We ran phonons alone in r²SCAN, at 300 K on CuMg4Y (space group Cmmm, No. 65) and found that its r2SCAN electron mean free path at 300 K is 8.6 nm.
When NiFeMnSi (space group F-43m, No. 216) is calculated with r2SCAN meta-GGA, the calculated density is 7.36 g/cm3, the energy relative to competing phases is 44 meV atom⁻¹, the E_coh per atom is 4.65 eV/atom and the total DOS at the Fermi energy is 0.30 per eV per atom.